hybrid DFT (HSE06) run on scandium gallium oxide (Sc3GaO) (Pmmm) finished: DOS within ~0.4 eV of EF = 0.393 states/eV per atom, modulus of rigidity (Hill average) = 31.34 GPa, Hill-averaged Young's modulus = 85.10 GPa, VRH Poisson's ratio = 0.358, longitudinal sound speed in the polycrystalline material = 5.702 km s⁻¹, transverse acoustic velocity vT in polycrystalline form = 2.685 km s⁻¹
BLYP run on Pt3ZnPb2 (Cmcm) finished: DOS within ~0.4 eV of EF = 0.371 states/eV per atom
DFT (PBEsol) run on zirconium vanadium tungsten nitride (ZrV2WN2) (Pmma) finished: DOS within ~0.4 eV of EF = 0.510 states/eV per atom
r2SCAN+D3(BJ)-ATM run on rock-salt TiC, point defect Cl(C), 1 in 27 finished: DOS within ~0.4 eV of EF = 0.182 states/eV per atom
DFT (PBEsol) run on HfTi3Si4 (Pmc21) finished: DOS within ~0.4 eV of EF = 0.378 states/eV per atom
AM05 run on AuAl (Pnma), Fe substituting for Au, 25% Fe finished: DOS within ~0.4 eV of EF = 0.470 states/eV per atom, spin polarization near the Fermi level = -44.99 %, net magnetic moment of the simulation cell (spin only) = 1.5 Bohr magnetons, largest local magnetic moment (spin contribution) = 1.740 Bohr magnetons
hybrid DFT (HSE06) run on Hf2Nb4CN5 (P3m1) finished: DOS within ~0.4 eV of EF = 0.240 states/eV per atom
DFT (r2SCAN) run on A15 Nb3Ga finished: DOS within ~0.4 eV of EF = 1.184 states/eV per atom
HSE12s run on CaYLi2Pb2 intermetallic (C2/m) finished: DOS within ~0.4 eV of EF = 0.343 states/eV per atom
DFT (r2SCAN) run on strontium palladium tin arsenide (SrPd2SnAs) (Cmme), point defect Si(As), 1 in 6 finished: DOS within ~0.4 eV of EF = 0.459 states/eV per atom
hybrid DFT (HSE06) run on Y2PTe (R-3m), point defect As(P), 14.3% As finished: DOS within ~0.4 eV of EF = 0.308 states/eV per atom
r2SCAN+D3(BJ)+SOC run on tantalum niobium tungsten sulfide (Ta2NbWS8) (Pmm2) finished: DOS within ~0.4 eV of EF = 0.486 states/eV per atom